First-principles data

Task: estimate the PBE result for Hf2GeO6 (P-3m1).
Answer: volume 10.4 Å³ per atom

Task: estimate the RPBE result for CuSiN2 (I-42d) (at 2.5 GPa).
Answer: largest spin moment on one atom 0.450 μB

Task: estimate the WC result for K2BaGeO4 (I-4, No. 82) (at 12 GPa).
Answer: mean electron mass 0.42 electron masses

Q: What does PBE give for NbMoV2Se8 (Pmmm, No. 47) (remark: doubtful)?
A: The net moment is 0.16 μB per atom.